HSE predicts that a Ca$_{\mathrm{Ga}}$ center in wurtzite GaN in P6$_3$mc, #186 (charge +1, spin 1, about Cs symmetry, nucleus: N with 4 Ga at 1.93 to 1.96 Å, 2.91 Å from the atom with the most spin, mean of 2 alike) has an isotropic ¹⁴N hyperfine coupling a of 1.91 MHz, an axial ¹⁴N hyperfine coupling b (A∥ = a + 2b) of 1.89 MHz, a quadrupole coupling eQVzz/h of ¹⁴N of 0.35 MHz, a field-gradient asymmetry η of 0.34, a net spin on the atom (in its Voronoi cell) of 0.067 electrons and a net s spin on the atom (in its PAW sphere) of 0.002 electrons.

HSE predicts that Li on Al's site in wurtzite AlN in P63mc (charge 0, spin 1, about Cs symmetry, nucleus: N with 3 Al at 1.83 to 1.86 Å and 1 Li at 1.90 Å, 3.32 Å from the atom with the most spin, mean of 2 alike) has an isotropic ¹⁴N hyperfine coupling a of 2.73 MHz, an axial ¹⁴N hyperfine coupling b (A∥ = a + 2b) of 1.93 MHz, a quadrupole coupling eQVzz/h of ¹⁴N of -0.56 MHz, a field-gradient asymmetry η of 0.58, a net spin on the atom (in its Voronoi cell) of 0.084 electrons and a net s spin on the atom (in its PAW sphere) of 0.003 electrons.